compound & space group & theory & result \\
\hline
Ti$_5$Sn$_3$ & P6$_3$/mcm & r2SCAN+rVV10, from the optical spectrum & plasma frequency of the Drude term 2.11 eV \\
ThRu2Ge2 & I4/mmm & rev-vdW-DF2 & magnetic moment per atom 0.00 μ_B/atom \\